Simulation summary

According to r2SCAN with HSE06 band edges, P on Cd's site in chalcopyrite CdGeP2 (I-42d) (in the growth that favours it most) has a formation energy with Fermi level at valence band top (charge -3) of 6.89 eV.
At the DFT-HSE06 level, the (10-14) surface of K4HgAs2 (R-3m) (ending in K over As, from the bulk band edges) shows an electron affinity of 1.59 eV.
At the r2SCAN with HSE06 band edges level, a substitutional Mg impurity at the Al site (Mg_Al) in Ag2AlBS4 (I-4, No. 82) shows a transition level above valence band (0/-1) of 0.24 eV and a transition level below conduction band (0/-1) of 2.99 eV.
According to r2SCAN with HSE06 band edges, a substitutional F impurity at the O site (F_O) in BaKO7Si2Y (P2_1/c, No. 14) (4e site at (0.26, 0.54, 0.63), most favorable growth conditions for the defect) has a formation energy with Fermi level at valence band top (charge +1) of -3.02 eV, a formation energy with Fermi level at valence band top (charge 0) of 2.48 eV and a formation energy with Fermi level at valence band top (charge -1) of 7.51 eV.
At the r2SCAN+U level, AlNi2O4 (Fd-3m, No. 227) shows a nearest neighbours (Al–O) of 1.79 Å and a nearest neighbours (Ni–O) of 2.01 Å.
According to DFT-HSE06, a Ti antisite on the Mg site (Ti_Mg) in ilmenite-type magnesium titanium trioxide has a transition level above valence band (+2/+1) of 3.75 eV, a transition level below conduction band (+2/+1) of 1.56 eV, a transition level above valence band (+1/0) of 4.71 eV and a transition level below conduction band (+1/0) of 0.60 eV.
According to r2SCAN+rVV10 with HSE06 band edges, a Li interstitial defect (Li_i) in PdSeO3 (palladium(II) selenite) (P2_1/m, No. 11) has an emission width at 300 K (hole capture at charge 0) of 0.27 eV.
According to r2SCAN with HSE06 band edges, a substitutional F impurity at the Se site (F_Se) in Se4TeZn5 (I-4m2, No. 119) (4f position, fractional coordinates 0, 0.5, 0.05) has a transition level above valence band (+1/-1) of 1.61 eV and a transition level below conduction band (+1/-1) of 0.46 eV.